1. Mg5SSeTe3 [R3m]: r²SCAN mean electron effective mass 0.25 electron masses
2. In2Al2PAs3 [R3m], +2.25% shear strain between [1-100] and [11-20]: GFN1-xTB (tight binding) energy relative to the unstrained cell 0.549 meV/atom, shear stress 0.373 GPa